Computed values

At the HSE03 level, the (001) facet of CuNiTe (space group P4/nmm) (17.3 Å thick film) (remark: doubtful: it includes the strain energy of another functional's geometry) shows a surface energy σ of 0.42 J m⁻².